Calculated properties

r2SCAN predicts that Mg at the Σ9 (114)[1-10] symmetric tilt grain boundary in fcc Cu (substituting for Cu, 3.69 solute atoms per nm²) (remark: a lower structure may exist) has a shortest Mg-Mg distance of 2.53 Å, a shortest Mg-Cu distance of 2.63 Å, a Bader charge of the Mg solute of 1.52 e and an expansion normal to the boundary, relative to the clean one of 0.18 Å.